{"formula": "monoclinic ZrO₂", "sg": "P2₁/c", "case": "pair made of a La-for-Zr substitution and a Ta-for-Zr substitution, charge +1, spin 1/2, about C1 symmetry, nucleus: Zr with 7 O at 2.01 to 2.71 Å, 2.71 Å from the atom with the most spin", "xc": "DD-PBE0 on HSE06 geometries", "remark": "hardly checked against measurements for such a metal; a lower, rearranged state exists; the isotropic part lacks core polarization", "b(⁹¹Zr) (axial hf coupling, A∥ = a + 2b) [MHz]": 0.48}
{"formula": "HfZrO₄", "sg": "Pc", "case": "pair made of a C-for-O substitution and a N-for-O substitution, polar orthorhombic phase, Hf and Zr in alternate (001) planes, charge 0, spin 1/2, on the O site with 2 Hf and 2 Zr at a mean 2.19 Å and the O site with 2 Hf and 2 Zr at a mean 2.19 Å, about C1 symmetry, nucleus: Zr with 6 O at 2.01 to 2.77 Å, 1 N at 2.17 Å and 1 C at 2.20 Å, 2.2 Å from the atom with the most spin", "xc": "DD-PBE0 on HSE06 geometries", "remark": "the isotropic part lacks core polarization", "b(⁹¹Zr) (axial hf coupling, A∥ = a + 2b) [MHz]": -0.63}